Formula; Space group; Method; Result
β-cristobalite SiO2; I-42d; DFT-r2SCAN; "maximum thickness-extensional electromechanical coupling k_t² 0.7 %; piezoelectric charge coefficient d33 along the direction of its maximum 2.3 pC/N; maximum longitudinal piezoelectric stress coefficient 0.13 C/m2; maximum e31,f 0.21 C/m2; largest g33 over all crystal orientations 69.0 mV m/N; max. harvester FoM e31,f²/ε 1.2 GPa"
Zn(NH2)F; Pna21; DFT-r2SCAN; "maximum thickness-extensional electromechanical coupling k_t² 23.2 %; piezoelectric charge coefficient d33 along the direction of its maximum 24.5 pC/N; maximum longitudinal piezoelectric stress coefficient 0.73 C/m2; maximum e31,f 0.55 C/m2; largest g33 over all crystal orientations 399.2 mV m/N; max. harvester FoM e31,f²/ε 5.5 GPa"
BaZnSiS4; Ama2; r2SCAN+rVV10; "maximum thickness-extensional electromechanical coupling k_t² 0.6 %; piezoelectric charge coefficient d33 along the direction of its maximum 2.6 pC/N; maximum longitudinal piezoelectric stress coefficient 0.20 C/m2; maximum e31,f 0.21 C/m2; largest g33 over all crystal orientations 34.6 mV m/N; max. harvester FoM e31,f²/ε 0.6 GPa"
NaAl3O6H2; R-3m; a symmetry test for piezoelectricity; "maximum thickness-extensional electromechanical coupling k_t² 0.0 %; piezoelectric charge coefficient d33 along the direction of its maximum 0.0 pC/N; abs(d33) 0.0 pC/N; maximum longitudinal piezoelectric stress coefficient 0.00 C/m2; maximum e31,f 0.00 C/m2; largest g33 over all crystal orientations 0.0 mV m/N"
BiGaO3; Pc; DFT-r2SCAN; "maximum thickness-extensional electromechanical coupling k_t² 25.2 %; piezoelectric charge coefficient d33 along the direction of its maximum 46.7 pC/N; maximum longitudinal piezoelectric stress coefficient 3.60 C/m2; maximum e31,f 3.13 C/m2; largest g33 over all crystal orientations 125.5 mV m/N; max. harvester FoM e31,f²/ε 27.3 GPa"
MgTe; P6422; r2SCAN+rVV10; "maximum thickness-extensional electromechanical coupling k_t² 0.0 %; piezoelectric charge coefficient d33 along the direction of its maximum 0.0 pC/N; maximum longitudinal piezoelectric stress coefficient 0.00 C/m2; maximum e31,f 0.55 C/m2; largest g33 over all crystal orientations 0.0 mV m/N; hydrostatic piezoelectric strain constant 0.0 pC/N"